compound	symmetry	method	ion-clamped dielectric constant	lowest optical phonon frequency [1/cm]	highest optical phonon frequency for q → 0 including the nonanalytic term [1/cm]	maximum principal refractive index n$_{max}$	largest principal Born effective charge of Ta [e]
TaRbB$_2$O$_6$	Ima2, #46	r²SCAN	3.14	-41	1525	1.79	9.12